Y2AlVO7 [Cm]
functional: HSE
theoretical band gap: 4.41 eV

Ag5CuSn2 [No. 25]
functional: PBE+D3
theoretical band gap: 0.00 eV

potassium hexachloromolybdate(IV) [No. 225]
functional: HSEsol
theoretical band gap: 0.00 eV

BaCeCl3N [No. 46], biaxially strained by +3.6% in the (001) plane, cell otherwise fixed
functional: GGA-PBE
theoretical band gap: 1.45 eV